Q: What does r2SCAN give for an In atom (bonded to 6 O; 3.36 Å from the defect) (the lower in coupling of 2 such) at an O vacancy holding two H (charge 0; as two H on metals; the missing O was bonded to 2 Ga and 1 Zn; nearest metals Ga at 1.9 Å, Zn at 2.1 Å, Ga at 2.2 Å, In at 3.4 Å and Ga at 3.7 Å) in low-density a-InGaZnO4 model with ρ = 5.24 g·cm⁻³ (remark: such values missed their lab check, which had only other elements; a learned potential made the glass)?
A: The ¹¹⁵In NMR quadrupolar coupling parameter C_Q is -276 MHz and the EFG asymmetry parameter η is 0.70.